Simulation summary

[transition-state theory on optB88-vdW//r2SCAN+rVV10] Co (0001), bare, H2 adsorbed on a full inhibitor layer of ethanol (bound by EtOH → C2H5O* + ½ H2; 5.4 per nm²), at a gas pressure of 10 Pa, in a 1.47 nm² simulation cell (remark: r2SCAN+rVV10 missed its lab check on layers' densities and losses; a bond of the adsorbed molecule is much longer than in the gas): log10 of the fractional coverage of physisorbed or chemisorbed intact molecules in equilibrium with the gas at 250 °C, not counting reactions = -11.3
[transition-state theory on rev-vdW-DF2//r2SCAN+rVV10] dimerized Ge(100)-(2×1) surface saturated with one H atom per dimer atom, aniline adsorbed, at a gas pressure of 10 Pa, in a 1.28 nm² simulation cell (remark: not checked against measurements): log10 of the fractional coverage of physisorbed or chemisorbed intact molecules in equilibrium with the gas at 250 °C, not counting reactions = -9.3
[transition-state theory on HSE06-D3(BJ)//r2SCAN+rVV10] OH-terminated amorphous HfO₂ (6.7 OH nm⁻²), tetrakis(ethylmethylamido)hafnium adsorbed on a full inhibitor layer of ethanol (bound by EtOH + OH* → C2H5O* + H2O; 5.9 per nm²), less one molecule per cell,, at a gas pressure of 10 Pa, in a 1.19 nm² simulation cell (remark: not checked against measurements; crowded by its periodic images; one patch of a glass that a learned potential made; with estimated vibrations): log10 of the fractional coverage of physisorbed or chemisorbed intact molecules in equilibrium with the gas at 250 °C, not counting reactions = -7.1
[transition-state theory on rev-vdW-DF2//r2SCAN+rVV10] OH-terminated amorphous TiO₂ (4.1 OH nm⁻²), TiCl4 adsorbed on a full inhibitor layer of acetylacetone (enol) (bound by Hacac + OH* → C5H7O2* + H2O; 2.0 per nm²), at a gas pressure of 10 Pa, in a 1.46 nm² simulation cell (remark: not checked against measurements; one patch of a glass that a learned potential made; with estimated vibrations): log10 of the fractional coverage of physisorbed or chemisorbed intact molecules in equilibrium with the gas at 250 °C, not counting reactions = -4.5
[transition-state theory on optB88-vdW//r2SCAN+rVV10] OH-terminated amorphous SiO₂ (4.1 OH nm⁻²), MoCl5 adsorbed on a full inhibitor layer of (dimethylamino)dimethyl(3,3,3-trifluoropropyl)silane (bound by SiMe2(C2H4CF3)(NMe2) + H* → SiC5H10F3* + C2H7N; 2.1 per nm²), less one molecule per cell,, at a gas pressure of 10 Pa, in a 1.45 nm² simulation cell (remark: not checked against measurements; one patch of a glass that a learned potential made; the slab has a lower form; with estimated vibrations): log10 of the fractional coverage of physisorbed or chemisorbed intact molecules in equilibrium with the gas at 400 °C, not counting reactions = -6.0
[transition-state theory on r2SCAN+rVV10] clean TiN (100) facet, (dimethylamino)dimethyl(3,3,3-trifluoropropyl)silane adsorbed, at a gas pressure of 10 Pa, in a 1.16 nm² simulation cell (remark: not checked against measurements): log10 of the fractional coverage of physisorbed or chemisorbed intact molecules in equilibrium with the gas at 250 °C, not counting reactions = -3.4
[transition-state theory on rev-vdW-DF2//r2SCAN+rVV10] W (110), bare, H2O adsorbed on a full inhibitor layer of pyrrole (bound by pyrrole → C4H4N* + ½ H2; 4.7 per nm²), at a gas pressure of 10 Pa, in a 1.48 nm² simulation cell (remark: r2SCAN+rVV10 missed its lab check on layers' densities and losses): log10 of the fractional coverage of physisorbed or chemisorbed intact molecules in equilibrium with the gas at 250 °C, not counting reactions = -7.3
[transition-state theory on r2SCAN+rVV10] bare β-Mo2N(001), (dimethylamino)trimethylsilane adsorbed, 1.44 nm² cell, gas at 10 Pa (remark: not checked against measurements; r2SCAN+rVV10's magnetism here may be an artefact; the slab has a lower form): log10 of the fractional coverage of physisorbed or chemisorbed intact molecules in equilibrium with the gas at 250 °C, not counting reactions = -0.5
[transition-state theory on HSE06-D3(BJ)//r2SCAN+rVV10] wurtzite CoO(0001) with 5.7 bridging OH per nm² (a model of native cobalt oxide), tricarbonyl(cycloheptatriene)molybdenum adsorbed, at a gas pressure of 10 Pa, in a 1.40 nm² simulation cell (remark: not checked against measurements; includes a rearrangement of the surface; the adsorbed molecule has a nearly broken bond): log10 of the fractional coverage of physisorbed or chemisorbed intact molecules in equilibrium with the gas at 250 °C, not counting reactions = -2.2
[transition-state theory on rev-vdW-DF2//r2SCAN+rVV10] disordered RuO2 layer on Ru(0001), with 3.8 OH per nm² (a model of ruthenium's native oxide), tetrakis(dimethylamido)hafnium adsorbed on a full inhibitor layer of butanethiol (bound by BuSH + OH* → C4H9S* + H2O; 3.8 per nm²), less one molecule per cell,, 1.57 nm² cell, gas at 10 Pa (remark: not checked against measurements; its electronic state is in doubt; one patch of a glass that a learned potential made; the reference layer relaxed to a lower form; with estimated vibrations): log10 of the fractional coverage of physisorbed or chemisorbed intact molecules in equilibrium with the gas at 250 °C, not counting reactions = -5.6
[transition-state theory on ωB97M-V//r2SCAN+rVV10] Cl-terminated Si₀.₅Ge₀.₅(100)-(2×1) (one Cl per dimer atom), (tert-butyl)phosphine adsorbed, at a gas pressure of 10 Pa, in a 1.22 nm² simulation cell (remark: not checked against measurements; a lower, reacted state exists; one random arrangement of the alloy): log10 of the fractional coverage of physisorbed or chemisorbed intact molecules in equilibrium with the gas at 250 °C, not counting reactions = -11.3
[transition-state theory on HSE06-D3(BJ)//r2SCAN+rVV10] amorphous Ta₂O₅ surface of 4.7 OH/nm² carrying the O-MoOF₃* product of the MoOF₄ step O-H* + MoOF₄ → O-MoOF₃* + HF, H2 adsorbed, at a gas pressure of 10 Pa, in a 1.27 nm² simulation cell (remark: not checked against measurements; one patch of a glass that a learned potential made; the precursor's own reaction is doubtful; the slab has a lower form): log10 of the fractional coverage of physisorbed or chemisorbed intact molecules in equilibrium with the gas at 250 °C, not counting reactions = -7.0